Simulation summary

compound & symmetry & case & theory & remark & result \\
\hline
TaWN2 & Pmm2, #25 & -3% biaxial strain parallel to (100) & DFT (LDA) & - & near-Fermi-level density of states (DOS, window half-width ≈ 0.2 eV) 0.397 states/eV per atom; average band velocity magnitude at E_F 5.514 10⁵ m/s \\
Fe6PtCo & P4/mmm, #123 & -3% biaxial strain parallel to (110) & DFT-PBEsol & - & out-of-plane strain ε_⊥ for the (110) orientation 4.355 % \\
NbPO5 & P4/nmm & -3% biaxial strain in the (001) plane, other dimensions held & DFT-PBE & without LO-TO splitting & highest-frequency Γ mode without LO–TO splitting 1205 cm-1 \\
WSiC2 & P3m1, #156 & - & DFT-r2SCAN & - & wavenumber of the lowest-lying optical phonon at the Brillouin zone centre (negative if imaginary) 63.51 cm-1 \\
PtAgCu2 & R-3m, #166 & uniaxially strained by -0.8% along [0001] & DFT-PBE & - & mean transverse strain ε_trans 0.215 % \\
V2O5 & Pmm2 & - & DFT-PBE & - & near-Fermi-level density of states (DOS, window half-width ≈ 0.4 eV) 0.149 states/eV per atom \\
SnSi2Ge3 & Imm2, #44 & +2.4% biaxial strain parallel to (001) & GFN1-xTB (tight binding) & - & strain energy E_s 8.491 meV per atom; direction-averaged in-plane stress σ_ip (positive for tension) 2.271 GPa \\
Hg2SSe & P3m1 & +2% uniaxial strain along [0001] & DFT-PBEsol & - & mean transverse strain ε_trans -0.636 % \\